[PBEsol] C54 RuAl2: polycrystalline shear modulus in the Voigt-Reuss-Hill approximation = 109.8 GPa, VRH Young's modulus = 273.8 GPa, relative energy E_rel (reference: I4/mmm structure) = -28.21 meV per atom, ν (Hill average) = 0.246, longitudinal sound velocity v_l (polycrystalline) = 7.221 km s⁻¹, transverse wave speed c_T in a polycrystalline solid = 4.189 km s⁻¹
[PET-OMat-S (machine-learned potential)] RhAg2 in I4/mmm, tetragonal: polycrystalline shear modulus in the Voigt-Reuss-Hill approximation = 41.35 GPa, VRH Young's modulus = 111.6 GPa, C11 = 197.8 GPa, C12 = 85.08 GPa, C13 = 100.4 GPa, C33 = 152.5 GPa